Calculated properties

Sr3Ge2As4 [C2/c, No. 15] / DFT-HSE06 / computed smallest direct gap: 1.21 eV / computed electronic band gap E_g with SOC included: 1.19 eV